First-principles data

Crystal  Space group  Case  Method  Remark  Hole mass (harmonic mean over directions) [m_e]
trigonal TiSi3O8  P3m1  -  PBEsol  -  1.479
tetragonal WTeMo2O12  P4  -2.25% biaxial (100) strain at constant perpendicular cell length  GLLB-SC  doubtful  2.156
rhombohedral Hf4Pt3NiGe4  R3m  -  optB88-vdW  -  0.405
MgSn2O3  -  ultrathin sheet, ε_xx = +4%, other strain components zero, x ∥ shortest lattice vector  r2SCAN  doubtful  8.286
MgCdW2O8  P2  +2.4% uniaxial strain along [001]  PBEsol  doubtful  1.670
tetragonal ordered SrZr0.5Ti0.5O3  P4mm  -  PBEsol  doubtful  1.321
monoclinic ordered Sc1.5Al1.5YN4  Cm  -  GLLB-SC  -  0.851
trigonal ScTlMo2O8  P-3m1  under uniaxial strain of +2.4% in the [0001] direction, other dimensions fixed  PBEsol  doubtful  2.551
monoclinic zirconium(IV) oxide  P21/c  -  PBE  doubtful  2.550
tetragonal B4SbAs2P  P-42m  -  PBE+D3(BJ)  -  0.249
vacancy-ordered double perovskite potassium hexabromostannate(IV)  Fm-3m  -1.6% isotropic strain within the (001) plane  r2SCAN  doubtful  1.050
orthorhombic Pb2ScNbO6 (PSN)  Amm2  -  PBE  -  0.593